Relaxed structures from a DFT study of interstitial C near the interface of SiO2 on 4H-SiC(1-100)

They can include metastable forms and reference structures, such as a clean host or a free molecule. Learned potentials proposed many of the starting structures, and made any amorphous part.

A periodic cell (C81H4O69Si112, charge -2), relaxed in r2SCAN:
266
Lattice="12.3112 0 0 0 10.0772 0 -0.1149 0.7693 25.09" pbc="T T T"
Si 7.62 5.195 0.181
Si 4.515 5.3 0.182
C 7.644 7.045 0.198
C 1.462 7.199 0.229
C 4.565 7.208 0.158
H 3.01 10.047 0.184
Si 1.45 5.313 0.309
C 10.771 6.975 0.329
Si 10.714 5.114 0.351
Si 9.193 7.851 0.943
Si 6.138 7.781 1.05
Si 3.005 2.802 1.141
C 9.127 4.524 1.128
C 6.051 4.593 1.053
Si 3.028 7.78 1.117
Si 6.054 2.723 1.151
Si 9.157 2.665 1.168
Si 12.287 2.675 1.177
C 12.293 4.546 1.184
C 3.01 4.696 1.186
Si 12.243 7.768 1.17
C 3.018 9.649 1.208
C 6.14 9.681 1.154
C 12.207 9.658 1.196
C 9.17 9.734 1.263
Si 1.469 0.208 2.041
Si 4.577 0.22 2.021
C 4.518 2.121 2.034
Si 7.644 0.222 2.086
Si 10.692 0.219 2.101
C 1.514 2.101 2.056
C 7.593 2.112 2.065
C 10.733 2.109 2.073
Si 6.097 5.246 2.861
Si 12.264 5.224 2.941
Si 3.026 5.272 2.945
Si 9.163 5.253 2.878
C 6.116 7.142 2.867
C 9.205 7.139 2.875
C 12.274 7.124 2.946
C 3.033 7.159 2.921
Si 1.495 2.725 3.823
Si 4.549 2.73 3.805
Si 7.632 2.734 3.808
Si 10.721 2.73 3.817
C 1.495 4.615 3.849
C 4.567 4.621 3.809
C 7.628 4.62 3.797
C 10.709 4.615 3.814
Si 10.708 7.748 3.795
Si 1.492 7.766 3.817
Si 4.588 7.771 3.778
Si 7.675 7.752 3.758
C 1.482 9.653 3.832
C 4.574 9.659 3.814
C 7.641 9.644 3.853
C 10.725 9.641 3.866
Si 3.029 0.202 4.696
Si 6.109 0.203 4.702
Si 9.184 0.199 4.717
Si 12.258 0.201 4.72
C 3.024 2.099 4.718
C 6.095 2.1 4.697
C 9.18 2.1 4.713
C 12.261 2.101 4.718
Si 1.489 5.244 5.612
Si 4.574 5.247 5.576
Si 7.646 5.249 5.565
Si 10.719 5.247 5.579
C 1.497 7.138 5.614
C 4.579 7.142 5.58
C 7.657 7.139 5.575
C 10.731 7.136 5.603
Si 3.025 2.722 6.474
Si 6.109 2.722 6.452
Si 9.191 2.723 6.477
Si 12.257 2.724 6.478
C 3.037 4.613 6.502
C 6.107 4.61 6.465
C 9.188 4.612 6.48
C 12.251 4.614 6.501
Si 3.043 7.758 6.48
Si 6.125 7.761 6.457
Si 9.193 7.759 6.472
Si 12.26 7.758 6.491
C 3.03 9.647 6.488
C 6.114 9.649 6.488
C 9.196 9.649 6.505
C 12.266 9.647 6.507
C 4.574 2.094 7.335
C 1.478 2.095 7.368
C 7.649 2.095 7.356
C 10.732 2.104 7.4
Si 1.489 10.277 7.374
Si 4.574 10.274 7.352
Si 7.656 10.278 7.365
Si 10.733 10.281 7.39
Si 6.111 5.239 8.225
C 6.133 7.131 8.243
Si 3.041 5.237 8.279
Si 9.195 5.242 8.251
Si 12.248 5.24 8.275
C 3.048 7.132 8.278
C 9.198 7.136 8.267
C 12.261 7.133 8.292
Si 1.472 2.711 9.128
Si 4.581 2.717 9.079
Si 7.651 2.72 9.116
C 7.644 4.608 9.099
Si 4.612 7.745 9.139
Si 7.664 7.76 9.146
C 4.583 9.629 9.129
C 7.668 9.646 9.15
Si 10.737 2.726 9.181
C 1.476 4.601 9.156
C 4.597 4.607 9.172
C 10.714 4.618 9.213
Si 1.5 7.755 9.153
Si 10.718 7.761 9.179
C 1.488 9.642 9.164
C 10.744 9.65 9.182
C 3.039 2.059 9.919
C 6.098 2.081 9.963
C 9.183 2.09 10.025
Si 3.048 10.239 10.009
Si 6.118 10.274 9.995
Si 9.204 10.284 10.047
C -0.029 2.11 10.117
Si -0.036 10.282 10.087
Si 7.64 5.245 10.841
Si 1.473 5.246 10.918
C 1.508 7.137 10.94
C 4.657 7.124 10.934
C 7.672 7.143 10.941
Si 4.639 5.23 10.978
Si 10.71 5.267 11.014
C 10.703 7.16 10.998
Si 3.025 2.709 11.613
Si 6.059 2.685 11.711
C 3.025 4.597 11.749
Si 9.2 2.692 11.792
C 9.115 4.569 11.773
Si 3.102 7.707 11.776
Si -0.04 7.772 11.815
Si 6.167 7.809 11.836
C 3.065 9.578 11.8
C 6.13 9.684 11.769
C 9.213 9.702 11.845
Si -0.027 2.762 11.93
C 6.201 4.558 11.861
C -0.055 4.658 11.934
Si 9.167 7.824 11.877
C -0.027 9.635 11.894
C 4.507 2.099 12.591
C 7.595 2.122 12.633
C 1.603 2.058 12.656
C 10.723 2.095 12.725
Si 1.562 10.229 12.698
Si 4.583 10.285 12.654
Si 7.64 10.333 12.679
Si 10.754 10.297 12.801
O 8.697 4.948 13.149
O 3.275 6.935 13.234
O 12.227 7.111 13.321
Si 7.154 4.453 13.518
Si 2.984 5.343 13.452
O 6.379 7.504 13.47
O 8.97 7.569 13.514
Si 0.073 5.512 13.619
H 10.652 2.488 13.748
O 7.304 2.841 13.888
O 2.117 2.532 13.958
Si 3.762 2.783 14.124
H 4.619 9.833 14.061
O 1.557 5.257 14.198
O 1.731 9.73 14.235
O 7.605 9.725 14.198
O 4.001 4.411 14.325
Si 7.654 8.094 14.349
O 10.823 9.832 14.377
O 11.384 5.088 14.813
O 6.664 5.126 14.865
O 4.213 2.077 15.48
O 2.808 7.737 15.74
Si 1.775 8.996 15.674
O 7.661 7.809 15.941
Si 11.196 9.393 15.901
O 0.25 8.509 15.955
O 11.051 3.065 16.431
Si 11.346 4.657 16.375
Si 6.131 5.162 16.386
O 5.104 6.417 16.426
O 9.975 8.629 16.596
O 11.519 0.59 16.823
Si 4.021 7.534 16.815
O 2.294 10.082 16.773
Si 4.209 2.837 16.911
O 5.497 3.785 16.95
O 4.653 9.041 17.047
O 2.965 3.857 17.066
O 0.461 4.908 17.142
O 10.132 5.408 17.103
O 7.439 5.255 17.277
Si 8.53 8.318 17.261
Si 11.719 2.018 17.475
O 0.967 2.399 17.686
Si 3.62 10.139 17.726
Si 1.552 3.906 17.835
O 4.186 1.573 17.926
Si 8.814 5.492 18.047
O 7.826 9.6 17.997
O 3.325 7.104 18.21
O 8.707 7.106 18.356
O 11.068 2.172 18.931
O 8.902 4.316 19.165
O 3.272 9.57 19.199
O 1.857 4.293 19.366
Si 8.113 10.152 19.545
Si 3.494 7.991 19.569
O 9.697 9.771 19.609
O 7.945 1.733 19.782
O 5.013 7.778 20.038
O 11.959 8.22 20.128
Si 8.577 3.196 20.348
Si 11.319 2.151 20.543
O 2.297 7.534 20.523
O 7.143 9.274 20.536
Si 10.848 9.314 20.669
Si 1.242 4.349 20.87
O 0.217 3.109 21.009
O 0.468 5.772 20.997
Si 0.756 7.374 20.999
O 11.637 10.708 20.997
O 9.936 2.753 21.111
Si 6.212 8.035 21.128
O 6.956 6.603 21.27
O 7.75 4.093 21.431
O 9.988 8.695 21.835
O 2.456 4.149 21.95
Si 7.855 5.569 22.171
O 9.348 6.217 22.218
O 0.66 7.978 22.47
O 5.361 8.32 22.46
Si 9.527 7.687 23.019
O 2.904 8.99 23.13
Si 2.735 4.524 23.508
Si 1.371 8.82 23.639
Si 4.442 8.936 23.613
O 7.346 5.422 23.713
O 0.77 10.342 23.702
O 4.904 10.504 23.739
O 10.541 1.013 23.845
O 7.509 1.106 23.777
O 4.082 5.433 23.761
O 1.445 5.442 23.894
C 8.026 8.242 23.873
O 10.906 7.832 23.974
H 10.652 5.33 24.081
O 8.977 9.345 24.262
Si 9.009 1.032 24.524
Si 6.099 1.177 24.541
Si 11.973 1.092 24.565
O 2.835 3.279 24.583
O -0.032 2.7 24.791
O 9.047 2.742 24.806
O 5.804 2.773 24.771

A periodic cell (C81H4O69Si112, charge -1, net moment 1 μB), relaxed in r2SCAN:
266
Lattice="12.3112 0 0 0 10.0772 0 -0.1149 0.7693 25.09" pbc="T T T"
Si 7.592 5.198 0.2
Si 4.524 5.281 0.23
C 1.475 7.182 0.241
H 3.062 10.002 0.182
Si 10.716 5.16 0.337
Si 1.472 5.302 0.312
C 10.662 7.05 0.336
C 7.579 7.094 0.282
C 4.606 7.152 0.264
Si 3.018 2.782 1.135
C 6.066 4.557 1.078
C 9.131 4.561 1.141
Si 3.051 7.753 1.131
Si 12.246 7.764 1.136
Si 6.092 2.68 1.153
Si 9.179 2.716 1.238
Si 12.285 2.66 1.159
C 12.277 4.55 1.165
C 3.012 4.667 1.207
Si 6.096 7.751 1.216
Si 9.127 7.772 1.152
C 3.04 9.627 1.215
C 6.159 9.647 1.207
C 12.228 9.643 1.192
C 9.19 9.671 1.183
Si 1.492 0.192 2.041
Si 4.584 0.202 2.039
C 1.514 2.089 2.041
C 4.539 2.1 2.023
Si 7.659 0.194 2.103
Si 10.718 0.191 2.095
C 7.634 2.089 2.084
C 10.738 2.09 2.084
Si 6.087 5.215 2.903
Si 9.156 5.228 2.917
Si 12.258 5.21 2.94
C 3.022 7.14 2.945
C 9.162 7.123 2.936
C 12.248 7.109 2.921
Si 3.021 5.255 2.96
C 6.094 7.11 2.979
Si 1.493 2.711 3.82
Si 4.551 2.709 3.808
Si 7.64 2.71 3.838
Si 10.727 2.712 3.84
C 4.559 4.596 3.827
C 7.629 4.597 3.82
C 10.706 4.6 3.822
Si 1.479 7.749 3.818
Si 7.638 7.739 3.842
Si 10.713 7.738 3.818
Si 4.556 7.752 3.836
C 1.479 9.638 3.83
C 4.572 9.643 3.832
C 1.483 4.6 3.851
C 7.656 9.628 3.867
C 10.72 9.627 3.859
Si 3.024 0.187 4.708
Si 6.106 0.189 4.718
Si 9.19 0.186 4.741
Si 12.261 0.188 4.725
C 3.021 2.083 4.713
C 6.097 2.084 4.703
C 9.188 2.084 4.731
C 12.263 2.087 4.723
Si 1.48 5.231 5.62
Si 4.564 5.23 5.597
Si 7.641 5.231 5.597
Si 10.716 5.232 5.597
C 1.481 7.125 5.615
C 4.563 7.125 5.618
C 7.653 7.122 5.62
C 10.721 7.123 5.607
Si 3.02 2.709 6.479
Si 6.106 2.708 6.465
Si 9.192 2.71 6.499
Si 12.256 2.712 6.49
C 3.027 4.599 6.508
C 6.101 4.596 6.479
C 9.187 4.599 6.495
C 12.245 4.601 6.508
Si 3.026 7.745 6.5
Si 6.112 7.748 6.489
Si 9.191 7.748 6.501
Si 12.255 7.747 6.503
C 3.022 9.635 6.495
C 6.113 9.635 6.496
C 9.197 9.636 6.518
C 12.26 9.635 6.507
C 4.568 2.082 7.337
C 1.475 2.084 7.371
C 7.646 2.084 7.365
C 10.732 2.093 7.41
Si 1.484 10.267 7.383
Si 4.569 10.263 7.362
Si 7.654 10.267 7.38
Si 10.733 10.271 7.405
Si 6.105 5.228 8.243
Si 3.033 5.227 8.29
Si 9.193 5.233 8.271
Si 12.243 5.231 8.287
C 3.037 7.121 8.289
C 6.128 7.12 8.262
C 9.197 7.126 8.283
C 12.254 7.124 8.296
Si 1.468 2.703 9.136
Si 4.576 2.708 9.087
Si 7.648 2.711 9.129
C 7.64 4.599 9.108
C 4.579 9.62 9.134
Si 10.735 2.718 9.195
C 1.47 4.593 9.162
C 4.591 4.597 9.178
C 10.711 4.61 9.223
Si 1.492 7.748 9.164
Si 4.604 7.736 9.152
Si 7.66 7.752 9.161
Si 10.716 7.753 9.194
C 1.483 9.635 9.168
C 7.666 9.637 9.158
C 10.742 9.643 9.189
C 3.035 2.051 9.922
C 6.094 2.074 9.968
C 9.18 2.083 10.033
Si 3.043 10.231 10.016
Si 6.114 10.266 10.004
C -0.032 2.104 10.123
Si -0.038 10.277 10.097
Si 9.203 10.278 10.058
Si 1.469 5.241 10.926
Si 7.636 5.239 10.853
C 1.503 7.132 10.944
C 4.652 7.117 10.939
C 7.67 7.137 10.948
Si 4.635 5.224 10.988
Si 10.707 5.263 11.027
C 10.702 7.156 11.005
Si 3.023 2.705 11.616
Si 6.056 2.679 11.719
Si 9.197 2.689 11.802
C 3.021 4.592 11.752
C 9.111 4.565 11.781
Si 3.097 7.702 11.781
Si -0.041 7.771 11.822
Si 6.162 7.803 11.84
C 3.061 9.573 11.803
C 6.127 9.677 11.774
Si -0.029 2.762 11.938
C 6.196 4.552 11.867
C 12.254 4.657 11.94
Si 9.167 7.821 11.882
C -0.029 9.634 11.898
C 9.212 9.698 11.853
C 4.503 2.093 12.592
C 7.591 2.116 12.64
C 1.6 2.06 12.656
C 10.721 2.095 12.728
Si 1.56 10.234 12.699
Si 4.58 10.28 12.66
Si 7.637 10.327 12.686
Si 10.755 10.3 12.807
O 8.693 4.941 13.156
O 3.274 6.925 13.231
O 12.232 7.115 13.326
Si 7.149 4.447 13.529
Si 2.982 5.336 13.457
O 6.375 7.491 13.469
O 8.971 7.559 13.513
Si 0.074 5.516 13.624
H 10.651 2.485 13.753
O 7.296 2.835 13.894
O 2.114 2.534 13.957
Si 3.761 2.777 14.126
H 4.617 9.826 14.065
O 1.556 5.252 14.204
O 7.602 9.712 14.201
O 1.73 9.764 14.239
O 4.003 4.405 14.325
Si 7.652 8.08 14.343
O 10.839 9.852 14.385
O 11.375 5.106 14.812
O 6.666 5.127 14.874
O 4.216 2.068 15.477
O 2.826 7.757 15.68
Si 1.792 9.012 15.668
O 7.666 7.783 15.93
Si 11.214 9.396 15.902
O 0.272 8.523 15.955
O 11.076 3.056 16.388
Si 11.351 4.655 16.365
Si 6.126 5.161 16.394
O 5.088 6.403 16.437
O 10.008 8.577 16.555
Si 4.005 7.534 16.785
O 2.308 10.08 16.785
O 11.498 0.579 16.864
Si 4.22 2.83 16.908
O 5.508 3.775 16.95
O 4.661 9.03 17.027
O 2.975 3.851 17.058
O 0.464 4.905 17.135
O 10.132 5.384 17.11
Si 8.559 8.309 17.219
O 7.432 5.26 17.291
Si 11.729 2.03 17.459
O 0.977 2.399 17.688
Si 3.646 10.134 17.722
Si 1.564 3.91 17.825
O 4.207 1.569 17.925
O 7.9 9.641 17.904
Si 8.813 5.502 18.043
O 3.217 7.131 18.146
O 8.719 7.12 18.344
O 11.072 2.265 18.909
O 8.899 4.349 19.191
O 3.33 9.565 19.204
O 1.877 4.319 19.352
Si 3.541 7.971 19.507
O 9.794 9.807 19.498
Si 8.19 10.162 19.45
O 5.115 7.675 19.737
O 8.004 1.733 19.765
O 12.099 8.287 20.13
Si 8.605 3.203 20.343
O 7.227 9.217 20.382
Si 11.356 2.229 20.511
O 2.422 7.542 20.571
Si 10.962 9.391 20.553
O 11.71 0.707 20.937
Si 1.289 4.4 20.86
Si 6.21 8.011 20.907
O 0.231 3.189 21.015
O 0.536 5.833 21.011
Si 0.872 7.425 21.029
O 9.964 2.776 21.121
O 6.91 6.563 21.212
O 7.79 4.085 21.466
O 10.072 8.798 21.723
O 2.501 4.175 21.943
Si 7.808 5.581 22.149
O 5.214 8.424 22.081
O 9.27 6.338 22.239
O 0.754 8.01 22.519
Si 9.396 7.869 22.808
O 7.862 8.415 23.038
O 3.131 8.925 23.313
Si 2.767 4.524 23.506
Si 4.864 8.826 23.631
O 7.365 5.465 23.72
Si 1.579 8.824 23.656
O 0.855 10.324 23.716
O 5.041 10.495 23.695
O 4.109 5.43 23.796
O 7.7 0.944 23.876
O 10.531 0.875 23.884
O 1.463 5.422 23.904
H 10.659 5.497 24.022
O 10.435 8.148 24.022
C 6.922 8.37 24.065
Si 12.028 1.037 24.558
Si 6.205 1.079 24.568
Si 9.115 1.235 24.61
O 2.86 3.268 24.576
O -0.082 2.663 24.773
O 5.977 2.698 24.781
O 9.13 2.857 24.825

A periodic cell (C81H4O69Si112, charge -1, net moment 1 μB), relaxed in r2SCAN:
266
Lattice="12.3112 0 0 0 10.0772 0 -0.1149 0.7693 25.09" pbc="T T T"
Si 7.614 5.206 0.182
Si 4.511 5.306 0.182
C 7.696 7.106 0.19
C 1.466 7.199 0.217
C 4.582 7.215 0.155
H 3.007 10.052 0.186
Si 1.454 5.312 0.307
C 10.746 7.008 0.341
Si 10.722 5.124 0.364
Si 3 2.805 1.138
C 9.123 4.529 1.125
C 6.056 4.618 1.061
Si 3.03 7.785 1.118
Si 6.138 7.806 1.054
Si 9.194 7.768 1.149
Si 6.044 2.739 1.163
Si 9.158 2.657 1.157
Si 12.28 2.665 1.168
C 12.291 4.548 1.185
C 3.011 4.7 1.188
Si 12.256 7.773 1.17
C 3.014 9.653 1.209
C 6.12 9.695 1.153
C 9.152 9.656 1.188
C 12.21 9.654 1.188
Si 1.467 0.21 2.044
Si 4.563 0.23 2.034
C 4.512 2.132 2.043
Si 7.637 0.209 2.065
Si 10.682 0.199 2.07
C 1.508 2.103 2.052
C 7.597 2.103 2.05
C 10.72 2.093 2.065
Si 9.161 5.215 2.899
Si 12.266 5.218 2.947
Si 3.024 5.272 2.949
Si 6.091 5.251 2.874
C 6.12 7.149 2.863
C 9.199 7.112 2.925
C 12.273 7.12 2.942
C 3.032 7.16 2.917
Si 1.492 2.722 3.825
Si 4.543 2.732 3.816
Si 7.629 2.721 3.808
Si 10.718 2.715 3.819
C 1.493 4.613 3.85
C 4.565 4.625 3.813
C 7.623 4.611 3.8
C 10.71 4.602 3.815
Si 10.726 7.746 3.82
Si 1.493 7.765 3.821
Si 4.581 7.774 3.784
Si 7.653 7.754 3.791
C 7.642 9.642 3.84
C 10.713 9.635 3.846
C 1.478 9.652 3.83
C 4.568 9.661 3.817
Si 3.023 0.203 4.704
Si 6.105 0.203 4.704
Si 9.18 0.195 4.719
Si 12.253 0.198 4.716
C 3.019 2.099 4.72
C 6.093 2.098 4.695
C 9.176 2.094 4.711
C 12.257 2.095 4.715
Si 1.488 5.241 5.617
Si 4.569 5.246 5.584
Si 7.642 5.24 5.577
Si 10.718 5.237 5.588
C 1.494 7.136 5.612
C 4.577 7.141 5.579
C 7.653 7.133 5.582
C 10.729 7.129 5.606
Si 3.021 2.72 6.48
Si 6.107 2.718 6.457
Si 9.188 2.717 6.482
Si 12.254 2.719 6.482
C 3.034 4.611 6.503
C 6.103 4.607 6.468
C 9.186 4.607 6.482
C 12.249 4.609 6.501
Si 3.039 7.757 6.485
Si 6.118 7.759 6.467
Si 9.191 7.756 6.482
Si 12.261 7.755 6.498
C 3.026 9.645 6.488
C 6.112 9.646 6.484
C 9.193 9.645 6.502
C 12.26 9.643 6.5
C 4.57 2.091 7.335
C 1.473 2.092 7.368
C 7.646 2.092 7.357
C 10.728 2.099 7.399
Si 1.484 10.274 7.377
Si 4.571 10.272 7.356
Si 7.654 10.275 7.369
Si 10.73 10.277 7.393
Si 6.107 5.236 8.232
C 6.13 7.128 8.245
Si 3.038 5.235 8.285
Si 9.193 5.238 8.258
Si 12.245 5.236 8.28
C 3.045 7.129 8.278
C 9.196 7.132 8.268
C 12.258 7.129 8.291
Si 1.468 2.708 9.133
Si 4.578 2.714 9.084
Si 7.649 2.716 9.121
C 7.641 4.605 9.1
Si 4.608 7.742 9.144
C 4.581 9.626 9.128
C 7.666 9.643 9.149
Si 10.734 2.722 9.186
C 1.473 4.598 9.157
C 4.594 4.604 9.173
C 10.712 4.614 9.213
Si 1.497 7.753 9.157
Si 7.661 7.757 9.151
Si 10.716 7.758 9.184
C 1.484 9.639 9.163
C 10.741 9.647 9.181
C 3.036 2.057 9.92
C 6.095 2.078 9.964
C 9.181 2.086 10.026
Si 3.044 10.236 10.012
Si 6.115 10.271 9.998
C -0.032 2.107 10.118
Si -0.039 10.279 10.091
Si 9.202 10.281 10.051
Si 7.637 5.242 10.845
Si 1.471 5.243 10.922
C 1.505 7.134 10.94
C 4.653 7.121 10.936
C 7.67 7.14 10.942
Si 4.637 5.227 10.984
Si 10.708 5.264 11.018
C 10.7 7.157 10.998
Si 3.023 2.705 11.617
Si 6.057 2.682 11.715
Si 9.198 2.689 11.796
C 3.022 4.594 11.751
C 9.113 4.566 11.774
Si 3.099 7.704 11.78
Si -0.043 7.77 11.818
Si 6.164 7.806 11.839
C 3.062 9.575 11.8
C 6.127 9.68 11.769
C 9.21 9.699 11.847
Si -0.029 2.76 11.935
C 6.199 4.555 11.863
C 12.254 4.655 11.935
Si 9.165 7.822 11.88
C -0.03 9.632 11.896
C 4.505 2.095 12.592
C 7.593 2.118 12.634
C 1.601 2.054 12.66
C 10.721 2.093 12.726
Si 1.56 10.225 12.703
Si 4.581 10.282 12.656
Si 7.638 10.33 12.681
Si 10.751 10.296 12.805
O 8.696 4.946 13.148
O 3.271 6.933 13.238
O 12.225 7.109 13.322
Si 7.154 4.45 13.521
Si 2.982 5.34 13.456
O 6.376 7.499 13.471
O 8.967 7.565 13.515
Si 0.071 5.51 13.621
H 10.649 2.486 13.75
O 7.302 2.838 13.889
O 2.116 2.529 13.96
Si 3.761 2.779 14.127
H 4.62 9.827 14.062
O 1.554 5.253 14.201
O 1.734 9.72 14.237
O 7.601 9.721 14.199
O 4.001 4.408 14.327
Si 7.651 8.09 14.349
O 10.823 9.833 14.381
O 11.378 5.087 14.812
O 6.67 5.124 14.869
O 4.213 2.073 15.482
Si 1.773 8.991 15.679
O 2.802 7.729 15.758
O 7.656 7.805 15.943
Si 11.194 9.394 15.904
O 0.247 8.51 15.961
O 11.046 3.066 16.433
Si 11.344 4.658 16.373
Si 6.132 5.158 16.388
O 5.108 6.414 16.426
O 9.972 8.628 16.597
O 11.51 0.588 16.835
Si 4.027 7.53 16.82
O 2.293 10.079 16.777
Si 4.21 2.835 16.912
O 5.499 3.781 16.953
O 2.967 3.856 17.067
O 0.46 4.908 17.138
O 10.132 5.411 17.107
O 4.654 9.039 17.053
O 7.436 5.253 17.287
Si 8.528 8.316 17.256
Si 11.717 2.02 17.474
O 0.965 2.398 17.685
Si 3.62 10.14 17.725
Si 1.552 3.905 17.828
O 4.186 1.572 17.93
Si 8.815 5.497 18.046
O 7.824 9.6 17.998
O 3.356 7.095 18.23
O 8.704 7.111 18.36
O 11.071 2.184 18.935
O 8.906 4.331 19.179
O 3.275 9.569 19.203
O 1.852 4.295 19.361
Si 8.134 10.166 19.527
Si 3.502 7.996 19.575
O 9.722 9.796 19.581
O 7.954 1.741 19.779
O 5.011 7.799 20.093
O 12.05 8.263 20.055
Si 8.584 3.202 20.345
Si 11.322 2.162 20.544
O 7.188 9.283 20.55
O 2.333 7.522 20.552
Si 10.903 9.317 20.593
Si 1.24 4.36 20.86
O 0.213 3.123 21.022
O 0.466 5.787 20.985
Si 0.779 7.383 20.977
O 11.641 10.715 21
O 9.935 2.754 21.121
Si 6.236 8.059 21.123
O 7.011 6.645 21.297
O 7.751 4.096 21.439
O 10.071 8.55 21.697
O 2.455 4.164 21.945
Si 7.863 5.559 22.179
O 9.373 6.173 22.28
O 0.639 7.987 22.454
O 5.506 8.386 22.527
Si 9.59 7.683 22.949
O 2.926 8.937 23.096
Si 2.732 4.529 23.5
Si 1.385 8.812 23.616
Si 4.456 8.948 23.61
O 7.337 5.446 23.721
O 0.798 10.34 23.699
O 7.449 1.202 23.814
O 4.079 5.442 23.762
O 8.824 9.446 23.791
O 4.853 10.533 23.755
O 10.543 0.96 23.853
O 1.442 5.447 23.893
C 8.135 8.267 23.917
O 10.858 7.913 23.995
H 10.67 5.387 24.078
Si 8.987 1.014 24.475
Si 11.983 1.08 24.555
Si 6.037 1.225 24.555
O 2.827 3.287 24.581
O -0.044 2.691 24.782
O 9.081 2.717 24.805
O 5.735 2.816 24.78
